[r²SCAN+rVV10] NiSi (001) covered by ferroelectric orthorhombic HfO₂ (100) (remark: an idealized interface; this method failed its lab check): inverse interfacial capacitance density including ionic relaxation = 0.4 m²/F, excess equivalent oxide thickness Δteq with ions relaxed in the field = 0.2 Å
[r²SCAN+rVV10] R-3m YOF(0001) on Fm-3m CoSi2(111) (remark: an idealized interface; this method failed its lab check): inverse interfacial capacitance density including ionic relaxation = -7.1 m²/F, excess equivalent oxide thickness Δteq with ions relaxed in the field = -2.5 Å
[r²SCAN+rVV10] Ir (100) covered by trigonal Si₃N₄ (10-10), which rearranged (remark: an idealized interface; this method failed its lab check): inverse interfacial capacitance density including ionic relaxation = -1.1 m²/F, excess equivalent oxide thickness Δteq with ions relaxed in the field = -0.4 Å
[r²SCAN+rVV10] Au (111) covered by La₂Zr₂O₇ (110) (remark: an idealized interface; this method failed its lab check): inverse interfacial capacitance density including ionic relaxation = 3.8 m²/F, excess equivalent oxide thickness Δteq with ions relaxed in the field = 1.3 Å
[r²SCAN+rVV10] Cu (100) covered by rhombohedral LaAlO₃ (01-12) (remark: an idealized interface; this method failed its lab check): inverse interfacial capacitance density including ionic relaxation = 2.2 m²/F, excess equivalent oxide thickness Δteq with ions relaxed in the field = 0.8 Å
[r²SCAN+rVV10] bcc W (100) covered by rhombohedral Al₂O₃ (01-12) (remark: an idealized interface; this method failed its lab check): inverse interfacial capacitance density including ionic relaxation = -1.4 m²/F, excess equivalent oxide thickness Δteq with ions relaxed in the field = -0.5 Å
[r²SCAN+rVV10] R-3c LaAlO3(01-12) on Fm-3m Ir(100) (remark: an idealized interface; this method failed its lab check): inverse interfacial capacitance density including ionic relaxation = 1.0 m²/F, excess equivalent oxide thickness Δteq with ions relaxed in the field = 0.3 Å
[r²SCAN+rVV10] R-3c Al2O3(0001) on Im-3m Fe(111) (remark: an idealized interface; this method failed its lab check): inverse interfacial capacitance density including ionic relaxation = 0.3 m²/F, excess equivalent oxide thickness Δteq with ions relaxed in the field = 0.1 Å
[r²SCAN+rVV10] Si (100) covered by a-Si₃N₄, slab 3 of 3 (remark: an idealized interface; not checked against measurements): inverse interfacial capacitance density including ionic relaxation = 6.4 m²/F, excess equivalent oxide thickness Δteq with ions relaxed in the field = 2.2 Å
[r²SCAN+rVV10] Pmc21 ScAlN2(110) on Fm-3m Pd(110) (remark: an idealized interface; this method failed its lab check): inverse interfacial capacitance density including ionic relaxation = -0.6 m²/F, excess equivalent oxide thickness Δteq with ions relaxed in the field = -0.2 Å
[r²SCAN+rVV10] Ir (111) covered by trigonal SiO₂ (10-10) (remark: an idealized interface; this method failed its lab check): inverse interfacial capacitance density including ionic relaxation = -2.0 m²/F, excess equivalent oxide thickness Δteq with ions relaxed in the field = -0.7 Å
[r²SCAN+rVV10] NiAl (110) covered by LaLuO₃ (100) (remark: an idealized interface; this method failed its lab check): inverse interfacial capacitance density including ionic relaxation = -0.1 m²/F, excess equivalent oxide thickness Δteq with ions relaxed in the field = 0.0 Å
[r²SCAN+rVV10] Ta (100) covered by SiO₂ (001) (I-42d) (distorted by relaxation) (remark: an idealized interface; this method failed its lab check): inverse interfacial capacitance density including ionic relaxation = -2.7 m²/F, excess equivalent oxide thickness Δteq with ions relaxed in the field = -0.9 Å
[r²SCAN+rVV10] Aea2 Si2CN4(100) on P63/mmc Ru(0001) (remark: an idealized interface; this method failed its lab check): inverse interfacial capacitance density including ionic relaxation = -1.5 m²/F, excess equivalent oxide thickness Δteq with ions relaxed in the field = -0.5 Å
[r²SCAN+rVV10] P4/nmm LaOBr(001) on P4/mmm TiAl(110) (remark: an idealized interface; this method failed its lab check): inverse interfacial capacitance density including ionic relaxation = -0.1 m²/F, excess equivalent oxide thickness Δteq with ions relaxed in the field = 0.0 Å
[r²SCAN+rVV10] monolayer HfSe₂ covered by CaF₂ (111) (remark: an idealized interface; this method failed its lab check): inverse interfacial capacitance density including ionic relaxation = 6.0 m²/F, excess equivalent oxide thickness Δteq with ions relaxed in the field = 2.1 Å
[r²SCAN+rVV10] NiSi₂ (111) covered by cubic C (111) (remark: an idealized interface; this method failed its lab check): inverse interfacial capacitance density including ionic relaxation = -2.9 m²/F, excess equivalent oxide thickness Δteq with ions relaxed in the field = -1.0 Å
[r²SCAN+rVV10] Ir (111) covered by Si₂CN₄ (100) (remark: an idealized interface; this method failed its lab check): inverse interfacial capacitance density including ionic relaxation = -1.7 m²/F, excess equivalent oxide thickness Δteq with ions relaxed in the field = -0.6 Å
[r²SCAN+rVV10] Nb (100) covered by ferroelectric orthorhombic ZrO₂ (100) (remark: an idealized interface; this method failed its lab check): inverse interfacial capacitance density including ionic relaxation = -0.3 m²/F, excess equivalent oxide thickness Δteq with ions relaxed in the field = -0.1 Å
[r²SCAN+rVV10] Fm-3m ZrO2(110), distorted by relaxation, on Fm-3m Ag(110) (remark: it rests on a soft mode; an idealized interface; this method failed its lab check): inverse interfacial capacitance density including ionic relaxation = 0.5 m²/F, excess equivalent oxide thickness Δteq with ions relaxed in the field = 0.2 Å
[r²SCAN+rVV10] Mo (111) covered by trigonal La₂O₃ (0001) (remark: an idealized interface; this method failed its lab check): inverse interfacial capacitance density including ionic relaxation = -0.4 m²/F, excess equivalent oxide thickness Δteq with ions relaxed in the field = -0.1 Å
[r²SCAN+rVV10] TiAl (110) covered by LaOF (001) (remark: an idealized interface; this method failed its lab check): inverse interfacial capacitance density including ionic relaxation = 1.1 m²/F, excess equivalent oxide thickness Δteq with ions relaxed in the field = 0.4 Å
[r²SCAN+rVV10] R-3c Ga2O3(0001) on P63/mmc Co(0001) (remark: an idealized interface; this method failed its lab check): inverse interfacial capacitance density including ionic relaxation = -1.7 m²/F, excess equivalent oxide thickness Δteq with ions relaxed in the field = -0.6 Å
[r²SCAN+rVV10] TiAl (101) covered by Zr₃GeO₈ (101) (remark: an idealized interface; this method failed its lab check): inverse interfacial capacitance density including ionic relaxation = -0.1 m²/F, excess equivalent oxide thickness Δteq with ions relaxed in the field = 0.0 Å